Calculated properties

Nb2Au3 (I4/mmm) / HSEsol / near-Fermi-level density of states (DOS, window half-width ≈ 0.2 eV) 0.543 states/eV per atom
rhombohedral RuLiO3 (R3c, No. 161) / r²SCAN / near-Fermi-level density of states (DOS, window half-width ≈ 0.2 eV) 0.570 states/eV per atom
HfPdCu (I4mm), (110) surface, 7.1 Å film / HSE06 / near-Fermi-level density of states (DOS, window half-width ≈ 0.2 eV) 0.520 states/eV per atom
(001)-oriented cubic dizirconium carbide surface (Fd-3m, No. 227), film 7.0 angstroms in thickness / PBEsol / near-Fermi-level density of states (DOS, window half-width ≈ 0.2 eV) 0.752 states/eV per atom
(11-20)-oriented rhombohedral Sn2AuSb surface (R3m, No. 160), film 4.1 angstroms in thickness / PBEsol / near-Fermi-level density of states (DOS, window half-width ≈ 0.2 eV) 0.512 states/eV per atom
V2Mo3Cr4 (P-3m1), (10-10) surface, 7.3 Å film / HSEsol / near-Fermi-level density of states (DOS, window half-width ≈ 0.2 eV) 0.596 states/eV per atom
La3NTeSe (P21/m), (010) surface, 6.3 Å film / PBEsol / near-Fermi-level density of states (DOS, window half-width ≈ 0.2 eV) 0.749 states/eV per atom
LaAg3Al (I4mm), (100) surface, 4.3 Å film / r²SCAN (remark: doubtful) / near-Fermi-level density of states (DOS, window half-width ≈ 0.2 eV) 0.776 states/eV per atom
tetragonal Ag2V3 (I4/mmm, No. 139) / HSE06 / near-Fermi-level density of states (DOS, window half-width ≈ 0.2 eV) 0.550 states/eV per atom
tetragonal Ga2Pt2Ba (P4/nmm, No. 129) / TASK / near-Fermi-level density of states (DOS, window half-width ≈ 0.2 eV) 0.460 states/eV per atom
tetragonal BiTi (P4/nmm, No. 129), freestanding sheet, 1 monolayer / LDA / near-Fermi-level density of states (DOS, window half-width ≈ 0.2 eV) 0.837 states/eV per atom
FeZr2Sc, (001)-oriented film, roughly 8 angstroms thick, using the ordered phase's crystallographic axes, outermost iron atoms replaced by manganese / HSE06 / near-Fermi-level density of states (DOS, window half-width ≈ 0.2 eV) 0.846 states/eV per atom
(101)-oriented tetragonal ZnFeTi4 surface (P4/mmm, No. 123), film 11.3 angstroms in thickness / r²SCAN / near-Fermi-level density of states (DOS, window half-width ≈ 0.2 eV) 0.792 states/eV per atom
(100)-oriented tetragonal Pd2BaSb2 surface (P4/nmm, No. 129), film 7.1 angstroms in thickness / r²SCAN / near-Fermi-level density of states (DOS, window half-width ≈ 0.2 eV) 0.672 states/eV per atom
(110)-oriented monoclinic Pt5Ge surface (C2/m, No. 12), film 4.5 angstroms in thickness / PBEsol / near-Fermi-level density of states (DOS, window half-width ≈ 0.2 eV) 1.158 states/eV per atom
(110)-oriented tetragonal Al3Ru2 surface (I4/mmm, No. 139), film 8.7 angstroms in thickness / optB88-vdW / near-Fermi-level density of states (DOS, window half-width ≈ 0.2 eV) 0.480 states/eV per atom
(311)-oriented L12 Cu3Pd surface, film 4.4 angstroms in thickness / r²SCAN (remark: doubtful) / near-Fermi-level density of states (DOS, window half-width ≈ 0.2 eV) 0.274 states/eV per atom
RuIr2Si2 (P-3m1), (10-11) surface, 11.4 Å film / r²SCAN+SOC / near-Fermi-level density of states (DOS, window half-width ≈ 0.2 eV) 0.564 states/eV per atom
(010)-oriented monoclinic CuHf2Ge surface (P2_1/m, No. 11), film 11.2 angstroms in thickness / PBEsol / near-Fermi-level density of states (DOS, window half-width ≈ 0.2 eV) 0.905 states/eV per atom
Sr2MgZn, (110) film, about 14 Å thick (on the ordered crystal's own axes), with Hg for the outermost Zn / r²SCAN / near-Fermi-level density of states (DOS, window half-width ≈ 0.2 eV) 0.817 states/eV per atom
VTiSi4 (F222), (110) surface, 4.0 Å film / rMS-RPBEl / near-Fermi-level density of states (DOS, window half-width ≈ 0.2 eV) 0.704 states/eV per atom
(11-20)-oriented hexagonal IrLaGe surface (P6_3/mmc, No. 194), film 6.4 angstroms in thickness / HSE06 / near-Fermi-level density of states (DOS, window half-width ≈ 0.2 eV) 0.836 states/eV per atom
BaIrP (Cmce), (110) surface, 9.1 Å film / HSE06 (remark: doubtful) / near-Fermi-level density of states (DOS, window half-width ≈ 0.2 eV) 0.281 states/eV per atom
tetragonal Au4RhY5 (P4/mmm, No. 123) / LDA / near-Fermi-level density of states (DOS, window half-width ≈ 0.2 eV) 0.642 states/eV per atom
(111)-oriented cubic In2Rh surface (Fm-3m, No. 225), film 10.9 angstroms in thickness / r²SCAN / near-Fermi-level density of states (DOS, window half-width ≈ 0.2 eV) 0.544 states/eV per atom
SrCa2Al, (110) film, about 8 Å thick (on the ordered crystal's own axes) / r²SCAN / near-Fermi-level density of states (DOS, window half-width ≈ 0.2 eV) 0.830 states/eV per atom
(010)-oriented orthorhombic Au3Sb2 surface (Pbam, No. 55), film 16.8 angstroms in thickness / LDA (remark: doubtful) / near-Fermi-level density of states (DOS, window half-width ≈ 0.2 eV) 0.409 states/eV per atom
Cu5Ge (C2/m), (100) surface, 3.8 Å film / PBEsol / near-Fermi-level density of states (DOS, window half-width ≈ 0.2 eV) 0.379 states/eV per atom
(11-20)-oriented rhombohedral Ni3Pt surface (R-3m, No. 166), film 6.5 angstroms in thickness / BEEF-vdW / near-Fermi-level density of states (DOS, window half-width ≈ 0.2 eV) 1.604 states/eV per atom / spin polarisation near the Fermi level -70.79 % / largest on-site spin moment 0.782 Bohr magnetons
tetragonal Al5Ni2CoRu2 (P4mm, No. 99) / r²SCAN+rVV10 / near-Fermi-level density of states (DOS, window half-width ≈ 0.2 eV) 0.360 states/eV per atom
Pt5Co, (110)-oriented film, around 8 Å thick, {100} surface in the parent cubic setting, substitutional Ni on the outermost Co sites / PBEsol / near-Fermi-level density of states (DOS, window half-width ≈ 0.2 eV) 1.462 states/eV per atom / spin polarisation near the Fermi level -13.80 % / largest on-site spin moment 2.063 Bohr magnetons
(100)-oriented monoclinic Rh2Ca2Sb surface (C2/c, No. 15), film 14.4 angstroms in thickness / optPBE-vdW / near-Fermi-level density of states (DOS, window half-width ≈ 0.2 eV) 0.391 states/eV per atom